First-principles data

HSE06 hybrid DFT predicts that Lu-site Nb (NbLu) in M-type LuTaO$_4$ (1 in 4) has a cell parameter a of 6.884 Å, a b-axis length of 10.76 Å, a unit-cell edge length c of 5.015 Å, a mean dopant–neighbour distance over the 8 closest atoms of 2.285 Å and a relative change in mean atomic volume of -1.967 %. HISS predicts that the (010) surface of Ca2AlSi (Amm2) (6.6 Å film) (remark: doubtful: it includes the strain energy of another functional's geometry) has a surface energy σ of 0.94 J/m². PET-OMAD-S (machine-learned potential) gives CsCdBiBr$_6$ (P312) (remark: without LO-TO splitting) a top zone-centre optical mode of 159 cm^-1. DFT-LDA gives a neutral Ta vacancy in HfTaFe4 (F-43m) (24-atom cell, from the pure elements) (remark: doubtful: it includes the strain energy of another functional's geometry) a formation enthalpy of 3.65 eV. vdW-DF3-opt1 predicts that substitutional Al (AlAg) in fcc Ag (1 in 27) (remark: doubtful: it includes the strain energy of another functional's geometry) has a substitution energy E$_{sub}$ of -0.25 eV. HSE06 hybrid DFT gives Sc$_4$Ge$_2$O (100) (I4/mmm) (8.3 Å film) a work function Φ of 3.29 eV. r2SCAN meta-GGA gives the (110) surface of Li2O (P42/mnm) (12.1 Å film) an electron affinity of 0.77 eV. HSE06 hybrid DFT gives Fe$_2$MnSnN (P4/mmm) (remark: doubtful: the result may owe much to the strain of another method's geometry) a maximum local spin moment of 3.389 μB. DFT-LDA predicts that a two-dimensional (2D) nanosheet of Nb$_2$CSSe (P3m1) (2 layers) (remark: doubtful) has a work function Φ of 5.27 eV. GAM gives Au$_5$Sn$_2$Sb$_2$ (C2/m) a density of electronic states g(E) within roughly 0.4 eV on either side of the Fermi level of 0.405 states/eV per atom. BEEF-vdW predicts that 1T-VS$_2$ (remark: doubtful: it relaxed to a cell whose proportions differ from the given one's by over 8%) has a density of electronic states g(E) within roughly 0.4 eV on either side of the Fermi level of 0.577 states/eV per atom, a spin polarization near E$_F$ of 9.67 % and a maximum local spin moment of 0.638 μB. optPBE-vdW gives Cu4Zn2Ge2SeS3Te4 (Cm) (remark: doubtful: it includes the strain energy of another functional's geometry) a formation enthalpy of -0.28 eV per atom. r2SCAN meta-GGA predicts that I substituting for Te in Cu3NiTe4 (P-43m) (1 in 16) (remark: doubtful: it includes the strain energy of another functional's geometry) has a substitution energy E$_{sub}$ of -0.12 eV. DFT (PBEsol) predicts that a (10-10) thin film of Li$_3$YAs$_2$ (about 11 Å thick (on the ordered crystal's own axes)) (remark: doubtful: the gap is so narrow that the bands may be crossed or inverted) has a calculated smallest direct gap of 0.278 eV. r2SCAN+SOC predicts that NbW$_2$Mo$_5$ (I4/mmm) has a density of electronic states g(E) within roughly 0.4 eV on either side of the Fermi level of 0.463 states/eV per atom. rVV10 gives a sheet of PbZnSeTe (P3m1) (2 layers) (remark: doubtful) an electron affinity of 5.11 eV. r2SCAN meta-GGA gives the (100) surface of LiO3 (Imm2) (5.4 Å film) a calculated E$_{gap}$ of 1.01 eV. r2SCAN meta-GGA predicts that FePtCo$_2$Mn$_8$ (Pm) has a net magnetization of 3.10 Bohr magnetons per atom. MS-PBEl predicts that N-site S (SN) (next to 6 Mo) in TiMo$_3$N$_4$ (P6$_3$/mmc) (1 in 16) has a density of electronic states g(E) within roughly 0.4 eV on either side of the Fermi level of 0.493 states/eV per atom. HSE06 hybrid DFT predicts that Pb$_4$SnS$_4$Se (010) (Imm2) (11.8 Å film) has an electron affinity of 2.95 eV. r2SCAN meta-GGA gives Na$_2$SrO$_2$ (11-20) (P-3m1) (5.6 Å film) a surface energy σ of 1.00 J/m². PET-MAD-S 1.6 (machine-learned potential) predicts that Mg2AuAl (Fmmm) has a cell volume per atom of 17.7 A^3/atom. DFT (PBEsol) predicts that In$_4$Ga$_3$Te$_6$Se (P-1) (remark: without LO-TO splitting) has a top zone-centre optical mode of 132 cm^-1. HSE06 hybrid DFT predicts that In$_4$BiP$_3$ (Imma) (remark: doubtful: it includes the strain energy of another functional's geometry) has a mixing energy relative to InBi and InP in the P42/mnm structure of 65.15 meV atom⁻¹. SevenNet-l3i5 (machine-learned potential) predicts that Fe-site Ni (NiFe) in FeMnAl$_2$ (P4/mmm) (1 in 8) has a substitution energy E$_{sub}$ of -0.51 eV. DFT (PBEsol) predicts that ScZr$_2$N$_3$ (P-3m1) has a formation enthalpy of -2.01 eV per atom. DFT (PBEsol) predicts that A15 V$_3$Sn has a calculated E$_{gap}$ of 0.00 eV. As measured, it has a band gap of 0 eV (A15, a metal, no gap). HSE06 hybrid DFT predicts that L12 TiAl$_3$ (111) (Pm-3m) (11.4 Å film) (remark: doubtful: it includes the strain energy of another functional's geometry) has a surface energy σ of 1.01 J/m². N12 predicts that Bi-site Ge (GeBi) (3-fold site) in HP-Bi$_2$O$_3$ (1 in 16) has a net magnetic moment of the simulation cell (spin only) of 1.003 μB and a maximum local spin moment of 0.271 μB. BEEF-vdW predicts that V$_7$Ni (Im-3m) has a density of electronic states g(E) within roughly 0.4 eV on either side of the Fermi level of 1.451 states/eV per atom. HSEsol predicts that Ag$_2$PdSnF$_8$ (110) (P-1) (11.2 Å film) has a calculated E$_{gap}$ of 2.81 eV. HSE06 hybrid DFT predicts that Ge-site Ga (GaGe) in a sheet of Ge$_2$PtSe$_2$Te$_2$ (1 in 10) (remark: doubtful) has a VBM depth below vacuum of 5.93 eV.